Computed values

oxygen-bridged dimer HO–Si(O)(O)–O–Si–CH$_{3}$ at a strain of +1% by DFT (PBE) => destabilization energy from strain and crowding 0.27 eV per dimer, ionization potential 4.32 eV
intermetallic PrCoSn$_{3}$ (I4mm, #107) by r2SCAN meta-GGA (remark: 4f moments left out) => magnetization M 0.00 μB per atom
intermetallic CaY$_{2}$Pd$_{3}$ (P$\bar{1}$, #2) by r2SCAN meta-GGA => magnetization M 0.00 μB per atom
Al$_{3}$GaAs$_{4}$-on-GaAs stack (GaAs strain +0%, cation-first sequence) by VASP (LAK) (remark: positive if it keeps its carrier in the second material) => valence-band discontinuity ΔE$_{V}$ 0.441 eV, CBM offset 0.00474 eV
Si, doped with 10^20.25 cm⁻³ B, grown at 900 °C with 10^0 bar of hydrogen, annealed at 725 °C by VASP (PBEsol with hybrid band edges) => log₁₀ of the free-hole density n$_{h}$ in cm⁻³ 20.25, log10(compensating charge concentration [cm^-3]) 13.75, thermodynamic supersaturation 0.434 eV
1T-tin disulfide by DD-RSH-CAM => calculated electronic band gap from the dielectric-dependent range-separated hybrid DD-RSH-CAM 2.50 eV; vs expt.: band gap 2.2 eV (2H, indirect)
Sr2PBr (R-3m) by HSE06 hybrid DFT => calculated energy band gap 2.22 eV
intermetallic LaSn (Cmcm, #63) by DFT (PBE) => average volume per atom 32.3 A^3/atom